Computed values

compound & symmetry & case & functional & work function Φ [eV] \\
\hline
LaNiSi$_{2}$ & Cmcm & (010) surface, a half-occupied layer of La termination above Si & r2SCAN & 2.15 \\
LaIr2GaSi & P4/nmm & (001) surface, ending in half a plane of La over Si & r2SCAN & 2.29 \\
V$_{2}$W$_{5}$ & C2/m & (112) surface, V$_{2}$W$_{5}$ termination above V$_{2}$W$_{5}$ & r2SCAN & 4.85 \\
Sr$_{2}$Rh$_{4}$Sn$_{3}$Sb & P$\bar{4}$m2 & (101) surface, a half-occupied layer of Sr termination above RhSb & r2SCAN & 3.10 \\
Ba$_{2}$Cu$_{3}$O$_{5}$ & Immm & (011) surface, Ba termination above O & r2SCAN & 1.59 \\
ZrIr$_{3}$B$_{4}$ & P6$_{3}$/m & (10$\bar{1}$0) surface, Ir termination above ZrIr & r2SCAN & 4.20 \\
Mg$_{2}$Ni$_{3}$Ga & R$\bar{3}$m & (0001) surface, a half-occupied layer of Ga termination above Mg & r2SCAN & 3.74 \\
Ba$_{6}$Ge$_{5}$N$_{2}$ & Pmmn & (011) surface, a half-occupied layer of Ba termination above Ge & r2SCAN & 2.71 \\
BaGe$_{7}$P$_{12}$ & R$\bar{3}$ & (10$\bar{1}$1) surface, a half-occupied layer of Ba termination above Ge & r2SCAN & 4.51 \\
Sc$_{4}$AgGaAl$_{2}$ & R$\bar{3}$m & (0001) surface, Ag termination above Sc & r2SCAN & 3.72 \\
YAuAl & Pnma & (101) surface, ending in Y2Au over Al & r2SCAN & 3.17 \\
Heusler ScNi2Sn & Fm-3m & (100) surface, ending in half a plane of Ni over ScSn & r2SCAN & 4.18 \\
La$_{2}$AgSi$_{2}$ & C2/m & (010) surface, La$_{2}$AgSi$_{2}$ termination above La$_{2}$AgSi$_{2}$ & r2SCAN & 3.37 \\
MgZr$_{4}$C$_{3}$ & R$\bar{3}$m & (0001) surface, Mg termination above Zr & r2SCAN & 4.01 \\
La$_{4}$Rh$_{3}$ & I$\bar{4}$3d & (211) surface, La termination above Rh & r2SCAN & 2.48 \\
La$_{2}$PdGa$_{7}$ & P4mm & (100) surface, LaGa$_{4}$ termination above LaPdGa$_{3}$ & r2SCAN & 3.94 \\
Hf$_{2}$Pt$_{3}$ & I4/mmm & (001) surface, Pt termination above Hf & r2SCAN & 5.12 \\
Mg$_{3}$Ta$_{2}$Al$_{18}$ & Fd$\bar{3}$m & (111) surface, 3 Al termination above 3 Al and 6 Al & r2SCAN & 4.60 \\
CaSc$_{3}$(BO$_{3}$)$_{4}$ & R32 & (10$\bar{1}$1) surface, O termination above O and B & r2SCAN & 6.48 \\
Ag$_{2}$CuGeS$_{4}$ & I$\bar{4}$ & (101) surface, S termination above Cu & r2SCAN & 6.25 \\
La$_{2}$PtCuSn$_{4}$ & Amm2 & (100) surface, LaPtSn$_{2}$ termination above LaCuSn$_{2}$ & r2SCAN & 3.96 \\
Ti$_{2}$MnCoRh$_{2}$Ga$_{2}$ & P$\bar{4}$m2 & (101) surface, 2 Ti termination above 2 Rh & r2SCAN & 3.34 \\
SrLaZn$_{10}$ & Pmmm & (010) surface, 2 Zn termination above LaZn$_{3}$ & r2SCAN & 4.22 \\
β-pyrochlore RbOs$_{2}$O$_{6}$ & - & (100) surface, RbO$_{4}$ termination above O & r2SCAN & 5.14 \\
Sc$_{2}$Cr$_{4}$Al$_{3}$C$_{3}$ & C2/c & (20$\bar{1}$) surface, Cr termination above C and Cr & r2SCAN & 3.86 \\
Ti$_{7}$P$_{4}$ & C2/m & (20$\bar{1}$) surface, P termination above Ti & r2SCAN & 3.60 \\
NdAuSn & P6$_{3}$mc & (10$\bar{1}$2) surface, a half-occupied layer of Au termination above Sn and 2 Nd & r2SCAN & 3.37 \\
La$_{2}$Ni$_{3}$Ru & R$\bar{3}$m & (01$\bar{1}$2) surface, La termination above NiRu & r2SCAN & 2.17 \\
Ca2Pt2Ag & Immm & (011) surface, ending in half a plane of Ag over Pt & r2SCAN & 3.72 \\
EuAuIn$_{4}$ & Cmcm & (010) surface, In termination above Eu & r2SCAN & 3.82 \\
Mg$_{2}$MnRh$_{5}$B$_{2}$ & P4/mbm & (001) surface, Mg$_{2}$MnB$_{2}$ termination above 5 Rh & r2SCAN & 2.99 \\
Y7Au2Te2 & Imm2 & (011) surface, ending in Y over Y and Te & r2SCAN & 2.82 \\